compound & symmetry & system & theory & remark & result \\
\hline
N_O near the a-Al$_{2}$O$_{3}$/a-InGaZnO$_{4}$ interface & - & 0.4 Å into the amorphous Al2O3 from interface 2, at a site bonded to 2 Al + 2 In, Fermi level at the VBM of amorphous InGaZnO4, against N2 molecules and O2 molecules & HSE06 hybrid DFT & one site in one model; includes a wider rearrangement of the stack; an unsure charge correction; not checked against measurements & E$_{f}$ (q = +5) -3.97 eV; E$_{f}$ (q = +4) -2.76 eV \\
SiH2CH3 adsorbed on Si-terminated CoSi2(111) precovered with 16.1 Si per nm² & - & 1.12 nm² cell & r²SCAN+rVV10//rev-vdW-DF2 & the same calculation in rev-vdW-DF2 missed its lab check on clean surfaces & energy of formation from CH$_{4}$(g), SiH$_{4}$(g) and H$_{2}$(g) -0.63 eV; adsorption energy difference from the bare surface (positive if weaker) 0.12 eV \\
carbon & Fd-3m & vacancy-S pair (V$_{\mathrm{C}}$–S$_{\mathrm{C}}$), net spin moment: 1 μB for charge -1, 0 μB for charge -2 & r²SCAN + one-dimensional multiphonon theory with HSE06 coupling & other routes probably dominate; such values missed their lab check badly, and real capture can be far faster & direct NMP electron capture cross section, 300 K, charge state -1 3.5e-19 cm² \\
rhombohedral LaAlO3 & R-3c & Sr on La's site, net spin 1 μB at charge 0 and 0 μB at charge -1 & HISS & from an extrapolated curve; such barriers missed their lab check, and real ones can be far lower & classical hole trapping barrier from configuration-coordinate potential energy curves, defect charge -1 before capture 0.07 eV; activation barrier for capture of a hole at charge -1, Marcus model 0.08 eV \\
orthorhombic Hf$_{0.5}$Zr$_{0.5}$O$_{2}$(100) film on an amorphous SiO$_{2}$ substrate & - & Hf atom (bonded to 1 H at 1.96 Å and 6 O at 1.97 to 2.80 Å; bonded to the added H; 1.3 Å into the orthorhombic Hf0.5Zr0.5O2 from the interface) at an O vacancy with added 2 H (charge 0; 0.3 Å into the amorphous SiO2 from the interface) in a stack & HSE06 ΔSCF & atoms' shifts narrowly missed their lab check; one small model of the interface; the alloy is an ordered stand-in; atoms move off their sites; the frozen core made Hf's shifts 21% too large in test molecules & Hf 4f core-level shift vs. the average line in pristine orthorhombic Hf$_{0.5}$Zr$_{0.5}$O$_{2}$ -0.29 eV \\
aluminium antimonide & F-43m & iron on the aluminum sublattice at the Sb-core 30° Shockley partial dislocation, Burgers vector 1/6⟨112⟩, line along ⟨110⟩, glide plane (111), core structure: glide set, with its core atoms paired along the line, one defect per 17.5 Å of line & HSE06 on r²SCAN geometries & not checked against measurements & equilibrium charge state q at the dislocation core for E$_{F}$ = E$_{VBM}$ + E$_{g}$/2 -1 e; stable q (bulk site, E$_{F}$ − E$_{V}$ = E$_{g}$/2) -1 e; 0/-1 charge-state transition energy in the bulk crystal, away from the dislocation, referenced to the bulk valence band edge 0.28 eV \\
anatase TiO2 (I41/amd) with F on 1.56% of the O sites (9.1×10²⁰ cm⁻³) & - & periodic array of neutral dopants, at the undoped r2SCAN lattice, no spin-orbit coupling & r2SCAN meta-GGA & the same calculation in HSE06 missed its lab check & computed change in E$_{g}$ with doping (host-like valence edge to host-like conduction edge) 0.075 eV \\
GaAs (F-43m) with Ca on 3.12% of the Ga sites (6.9×10²⁰ cm⁻³) & - & periodic array of neutral dopants, at the undoped r2SCAN lattice, no spin-orbit coupling & TASK on r²SCAN geometries & not checked against measurements & ε$_{v}$ − ε$_{F}$ 0.170 eV; E$_{CBM}$ − E$_{F}$ 1.687 eV \\
IrAl & Pm-3m & Cd migration by the vacancy mechanism, on Ir's site, paired with a vacancy of Ir & r2SCAN meta-GGA & - & Bader charge on Cd in the most stable configuration -0.31 e; Cd magnetic moment in the lowest-energy configuration 0 μ_B; ΔV$_{rel}$ (ground state) 1.0 Å³; nearest cadmium-aluminum separation in the lowest-energy state 2.63 Å; nearest cadmium-iridium separation in the lowest-energy state 2.93 Å \\
niobium diboride & P6/mmm & interstitial Pt (Pt$_{\mathrm{i}}$) diffusion & r2SCAN meta-GGA & not checked against measurements; the ideal crystal is unstable in this method & barrier to migration parallel to the (001) plane 4.57 eV; upper bound on the migration barrier for three-dimensional diffusion 4.66 eV; highest saddle-point energy along the Pt diffusion path relative to bulk Pt 11.15 eV; true interstitial energy above the ground-state configuration on a host lattice site 4.47 eV; migration barrier for purely interstitial diffusion, without occupying a host lattice site 0.10 eV \\
clean (001)-oriented C54 TiSi$_{2}$ surface & - & C atom (in C9H17N2Zr; bonded to H, 2 C and Zr; one of 5 alike) of reacted ZrCp(NMe2)3 (split into C9H17N2Zr (on Si and Ti) and C2H6N (on Ti)), coverage = 0.64/nm2 & r²SCAN ΔSCF on r²SCAN+rVV10 geometries & its lab check passed, but had no case like this; the thin slab distorts; the surface is metastable, as it has a lower form; other products may be lower; a charge-transfer final state, so the main line may lie higher & C 1s core-level binding energy relative to E$_{F}$ (calibrated against one experimental peak) 284.89 eV \\
amorphous-phase MgSiO$_{3}$ & - & one He atom, at one cell's bottleneck, in a ring of 2 Mg, 3 Si and 5 O atoms, centred 1.82 Å from the nearest atom of the undisturbed glass, closest contact He to Mg 1.88 Å & PBE0-D3(BJ) on r²SCAN+rVV10 geometries & not checked against measurements; a learned potential made the glass & E$_{a}$ for permeation (highest transition state on the easiest route through the glass vs. the free gas) 0.75 eV; E$_{TS}$ − E$_{min}$ for diffusion (TS: highest point of the easiest path through the glass, min: lowest-energy site) 0.78 eV \\
hafnium(IV) silicate & I4$_{1}$/amd & vacancy-Si pair (V$_{\mathrm{O}}$–Si$_{\mathrm{Hf}}$), charge +1, spin 1/2, about Cs symmetry, nucleus: O with 1 Si at 1.62 Å and 2 Hf at 2.12 to 2.28 Å, 1.62 Å from the atom with the most spin, mean of 2 alike & PBEsol on HSE06 geometries & this charge is never the stable one & ¹⁷O A$_{iso}$ -30.5 MHz; anisotropic ¹⁷O hyperfine coupling constant b (A∥ = a + 2b) -9.07 MHz; C$_{Q}$(¹⁷O) -2.85 MHz; net spin within the atom's Voronoi cell 0.056 electrons \\
layered hexagonal AlN alloyed with B and Y (4.17% and 4.17% of the cation sublattice, respectively), flat layers imposed & - & cell and ions relaxed to zero stress, single Al$_{44}$B$_{2}$Y$_{2}$N$_{48}$ SQS cell & GGA-PBEsol & not checked against measurements & total energy relative to the wurtzite structure 225.7 meV per formula unit \\
amorphous In-Ga oxide (In:Ga = 1:2) & - & O atom (bonded to 2 In and 1 Ga; 2.43 Å from the defect) at an O vacancy holding one H (charge -1; as H on metal; the missing O was bonded to 2 In and 1 Ga; nearest metals In at 1.9 Å, In at 1.9 Å, Ga at 1.9 Å, In at 3.3 Å and Ga at 3.5 Å) & HSE06 on r²SCAN geometries & such values missed their lab check; a learned potential made the glass; metals trap two of the electrons, and in HSE06 such forms are almost never as stable as charge +1 & ¹⁷O QCC (C_Q) 4.36 MHz \\
vapor-phase oxidative addition (OA) step IrCl(CO)$_{2}$ + HI → IrHClI(CO)$_{2}$ & - & - & ωB97M-V//ωB97X-D3(BJ) & this method missed its lab check on transition metals' reaction enthalpies & molar reaction enthalpy Δ$_{r}$H at T = 298 K -128.0 kJ/mol; reaction Gibbs energy Δ$_{r}$G at 100 °C and 1 bar -74.0 kJ/mol; reaction Gibbs energy Δ$_{r}$G at 200 °C and 1 bar -59.3 kJ/mol; reaction Gibbs energy Δ$_{r}$G at 300 °C and 1 bar -44.7 kJ/mol; reaction Gibbs energy Δ$_{r}$G at 400 °C and 1 bar -30.1 kJ/mol \\